r2SCAN meta-GGA predicts that an O atom (bonded to 2 Ga and 1 Zn; 2.80 Å from the defect) at an O vacancy holding two H (charge +2; as one H on metal and a hydroxyl; the missing O was bonded to 2 In and 1 Zn; nearest metals In at 2.0 Å, Zn at 2.5 Å, Zn at 2.8 Å, Zn at 3.7 Å and Ga at 4.0 Å) in low-density amorphous structure of InGaZnO4 at 4.75 grams per cubic centimetre (remark: such values missed their lab check; a learned potential made the glass; includes a lasting rearrangement of the glass) has a C_Q(¹⁷O) of 4.04 MHz and an asymmetry parameter η of the electric field gradient tensor of 0.76.